DFT results

Crystal  Symmetry  Method  Result
tungsten digermanide (WGe₂)  #139  r2SCAN  colour CIELAB (L*) 80; colour CIELAB (a*) 1; colour CIELAB (b*) -2; colour CIELAB (C*) 2
WCo3  P-6m2  r2SCAN  mean Bader charge (W) 0.17 e; mean Bader charge (Co) -0.06 e
ScAu₆Zn₆  #71  r2SCAN  interband ε2 (3 eV) 12; interband ε2 (5 eV) 5.0
Mg2MnN3  Cmc21  r2SCAN  energy above hull 110 meV/atom; cohesive energy 4.22 eV/atom; density 3.45 g/cm³
La₃Fe₇Al₂  #166  r2SCAN  mean Bader charge (La) 1.10 e; mean Bader charge (Fe) -0.63 e; mean Bader charge (Al) 0.57 e
Ca₂Rh₂Tl₃  #12  r2SCAN  nearest neighbours (Rh–Tl) 2.71 Å; nearest neighbours (Ca–Rh) 2.97 Å
Ag₂SnSb  #12  r2SCAN  reflectance (450 nm) 64 %; reflectance (550 nm) 66 %; reflectance (633 nm) 67 %; reflectance (650 nm) 67 %
ordered Mg₀.₇₅Zn₀.₂₅Pd  #139  r2SCAN  quadrupole coupling size (Zn) 3.02 MHz; highest NQR line (Zn) 0.905 MHz
NaSnClF₂  #11  r2SCAN  volume 19.1 Å³ per atom
Zr₆RhIn  #148  r2SCAN  plasma frequency 3.02 eV; rms Fermi velocity 2.67 ×10⁵ m/s; resistivity times mean free path 15.8 ×10⁻¹⁶ Ω m²; lowest plasma frequency 2.80 eV; highest plasma frequency 3.12 eV; resistivity times mean free path along best axis 15.1 ×10⁻¹⁶ Ω m²
Tl₂BaFe₃F₁₂  #12  r2SCAN+U  volume 16.1 Å³ per atom
Ca₂Mg₃Al  #166  r2SCAN  states at the Fermi level per eV per atom of its element (Ca 3d) 0.75; states at the Fermi level per eV per atom of its element (Al 3p) 0.57
CsYMnBr₆  #149  r2SCAN+U+rVV10  energy above hull 43 meV/atom; density 3.61 g/cm³
BaSrCaWO₆  #2  r2SCAN  distance to the next valence band 0.00 eV
PtAu2Al6  Immm  r2SCAN  permittivity at 633 nm (ε1) -11; permittivity at 633 nm (ε2) 2.8
alpha-lithium ditellurite  -  r2SCAN+rVV10  elastic constant (C46) -22.4 GPa
HfRu₅Al₄  #123  r2SCAN  bulk modulus 216 GPa
Tl2CeI6  R-3  r2SCAN+rVV10  nearest neighbours (Ce–I) 3.02 Å; nearest neighbours (Tl–I) 3.47 Å
B-tantalum(V) oxide  -  r2SCAN  hole mass (along b) 2.2 m_e; hole mass (at 5° from c) 4.8 m_e; hole mass (at 5° from the normal to the bc plane) 12 m_e
Ti2VMo5  I4/mmm  r2SCAN  width of hyperbolic range 0.00 eV; mean interband ε2 from 800 to 2500 nm 37
C₁₀H₁₆O₁₀Zn  #2  r2SCAN+rVV10  mean Bader charge (Zn) 1.44 e; mean Bader charge (H) 0.35 e; mean Bader charge (C) 0.54 e; mean Bader charge (O) -1.25 e
Ca₂BiCrO₆  #11  r2SCAN+U  electrons per atom (filled shells, Cr 3d) 4.1; band centre from the valence band top (filled shells, Cr 3d) -2.07 eV; electrons per atom (filled shells, Bi 6s) 0.9; band centre from the valence band top (filled shells, Bi 6s) -9.90 eV; electrons per atom (filled shells, Bi 6p) 1.1; band centre from the valence band top (filled shells, Bi 6p) -5.28 eV
BaSrAuZn  #38  r2SCAN  electrons per atom (filled shells, Ba 5p) 6.0; band centre from the Fermi level (filled shells, Ba 5p) -14.24 eV; electrons per atom (filled shells, Au 5d) 9.8; band centre from the Fermi level (filled shells, Au 5d) -4.64 eV; electrons per atom (filled shells, Zn 3d) 10; band centre from the Fermi level (filled shells, Zn 3d) -7.45 eV
Ni₂ZnSi₂  #164  r2SCAN  interband ε2 (0.5 eV) 20; interband ε2 (0.75 eV) 15; interband ε2 (1 eV) 13; interband ε2 (1.25 eV) 10; interband ε2 (1.5 eV) 14; interband ε2 (2 eV) 17